{"compound": "PtAuIn2Ge2", "space_group": "R-3m", "method": "SevenNet-l3i5 (machine-learned potential)", "remark": "without LO-TO splitting", "highest-frequency Γ mode without LO–TO splitting [cm-1]": 142}
{"compound": "PdFe", "space_group": "Pm3̄m", "system": "lattice parameters set to CoFe values", "method": "DFT (LDA)", "average nearest-neighbor distance [Å]": 2.394, "⟨d⟩ from the Pd site to its 8 NNs [Å]": 2.394}
{"compound": "Pt₂GeSi", "space_group": "Pmn2₁", "method": "DFT (PBEsol)", "enthalpy of formation [eV/atom]": -0.62}
{"compound": "CoPtAl₆", "space_group": "P6̄m2", "method": "PET-OMat-S (machine-learned potential)", "enthalpy of formation [eV/atom]": -0.46}